MgAu2SnSSe3 (Cm)
functional: PET-OMat-S (machine-learned potential)
lowest optical phonon at the zone centre (negative if imaginary): -28.70 cm⁻¹

ordered GaAs0.4Sb0.6 (R-3m)
functional: r²SCAN
lowest optical phonon at the zone centre (negative if imaginary): 36.92 cm⁻¹

In5AlAs2Sb4 (P3m1), +2% equibiaxial strain in (0001)
functional: r²SCAN
lowest optical phonon at the zone centre (negative if imaginary): 25.17 cm⁻¹

W3S5Te (Cm)
functional: GFN1-xTB (tight binding)
remark: doubtful: it relaxed to a cell whose proportions differ from the given one's by over 8%
lowest optical phonon at the zone centre (negative if imaginary): 90.46 cm⁻¹

CdZn2S3 (P31m)
functional: GGA-PBEsol
lowest optical phonon at the zone centre (negative if imaginary): 56.71 cm⁻¹
mean lattice thermal conductivity at 300 K: 11.33 W/(m K)
lattice thermal conductivity across the c axis at 300 K: 11.24 W/(m K)
lattice thermal conductivity along the c axis at 300 K: 11.51 W/(m K)
mean lattice thermal conductivity at 300 K with a single isotope of each element: 11.90 W/(m K)

Zr3AlC (Pm-3m), on the lattice of Ti3AlC
functional: N12
lowest optical phonon at the zone centre (negative if imaginary): 251.0 cm⁻¹

MgHg2O3 (Pmm2)
functional: GGA-PBEsol
lowest optical phonon at the zone centre (negative if imaginary): 18.12 cm⁻¹

Eu2FeH6 (Fm-3m), +0.5% equibiaxial strain in (001)
functional: N12
lowest optical phonon at the zone centre (negative if imaginary): 110.9 cm⁻¹

Sr3SSe2 (P-3m1), under an applied pressure of 2 GPa
functional: r²SCAN+D3(BJ)
lowest optical phonon at the zone centre (negative if imaginary): 88.40 cm⁻¹
mean electronic relative permittivity: 4.674
long-wavelength refractive index (mean over directions): 2.162
birefringence (extraordinary less ordinary index): -0.002

hexagonal ZrO (P-62m), +5.4% shear strain between [0001] and [1-100]
functional: HSE
lowest optical phonon at the zone centre (negative if imaginary): 191.8 cm⁻¹

KN3 (P4/mmm)
functional: r²SCAN
lowest optical phonon at the zone centre (negative if imaginary): 90.95 cm⁻¹

Zn2Cu (P4/nmm)
functional: GGA-PBEsol
lowest optical phonon at the zone centre (negative if imaginary): 77.83 cm⁻¹